Simulation summary

DFT (LDA) predicts that YCuNiB2C [I-4m2] has a D(E) averaged from about 0.2 eV below to about 0.2 eV above E_F of 0.470 states/eV per atom.